First-principles data

DFT (r2SCAN) run on amorphous oxide of Ga and Zn in the atomic ratio 1:5, O atom (bonded to 1 Ga and 2 Zn; 3.64 Å from the defect) at an O vacancy holding one H (charge -1; as H on metal; the missing O was bonded to 2 Ga and 1 Zn; nearest metals Ga at 1.7 Å, Zn at 1.8 Å, Ga at 2.5 Å, Zn at 3.1 Å and Zn at 3.3 Å) (remark: not checked against measurements; a learned potential made the glass; metals trap two of the electrons, and in HSE06 such forms are almost never as stable as charge +1; without the cell's charged background, about 0.2 eV higher per unit of positive charge; with the core hole its sign may differ) finished: initial-state O 1s binding energy relative to the average for oxygen in the defect-free film = -0.29 eV, O 1s BE shift (initial state only, same atom, defective minus pristine) = -0.08 eV
scalar-relativistic CCSD(T) run on an isolated pair of neutral P and Cs atoms, lowest electronic state found, spin-unrestricted (remark: unlike r2SCAN's) finished: net unpaired electron count at an internuclear distance of 0.6 Å = 4, net unpaired electron count at an internuclear distance of 1 Å = 0.00, net unpaired electron count at an internuclear distance of 2.4 Å = 0.00
RPBE//r²SCAN+rVV10 run on biaxially strained (+3.0%) clean Si(001)-(2×1), reaction C (adatom) + Si (top layer) → C (top layer) + Si (adatom) (an adatom's exchange into the top layer), surface supercell of 2.51 nm² (remark: not checked against measurements; a bare dimer is flat rather than buckled in some state; on this stretched face a flat dimer may be lower) finished: activation energy = 0.90 eV, reverse barrier = 1.09 eV
RPBE//rev-vdW-DF2 run on MoOI₂* → MoI₂* + O* on the Si-terminated (101̄1) surface of hexagonal MoSi₂ (remark: this method puts whole depositions too far uphill) finished: reaction energy for separately adsorbed reactants and products = -0.01 eV
rev-vdW-DF2 on r²SCAN+rVV10 geometries run on one Ir atom on free-standing monolayer 1H-MoSe2 with O in place of one Se of the upper face (remark: not checked against measurements) finished: energy barrier for passing through the monolayer from its lowest-energy site = 1.58 eV
r²SCAN+rVV10 on r²SCAN geometries run on interstitial Na in amorphous SrTiO₃, Fermi energy at midgap (remark: not checked against measurements; a learned potential made the glass) finished: minimum-energy charge state q = 1 e
RPBE ΔSCF on r²SCAN+rVV10 geometries run on bare NiSi(010), in the setting Pnma, whose b is the shortest axis, surface Ni atom (bonded to 4 Si, and to C of the adsorbate; 0.3 Å above the adsorbate-free surface's top heavy atom) beside reacted Ni(CO)4 (split into C3NiO3 (on Ni and Si) and CO (on Ni)), coverage 0.89 per nm² (remark: its lab check passed, but had no case like this; the thin slab distorts; the surface is metastable, as it has a lower form; other products may be lower) finished: Ni 2p3/2 relative binding energy (substrate line set to zero) = -0.06 eV
hybrid DFT (HSE06) run on β-Si₃N₄, defect pair of a vacant nitrogen site and an oxygen dopant on a nitrogen site, charge +1, spin 1/2, on the N site with 3 Si at a mean 1.73 Å and the N site with 3 Si at a mean 1.74 Å, about Cs symmetry, nucleus: Si with 3 N at 1.72 to 1.75 Å, 2.71 Å from the atom with the most spin (remark: this charge is never the stable one; the isotropic part lacks core polarization) finished: weakest principal silicon-29 hyperfine coupling = -223 MHz, ²⁹Si A-tensor principal component of second-largest magnitude = -223 MHz, silicon-29 hyperfine interaction along the principal axis of strongest coupling = -280 MHz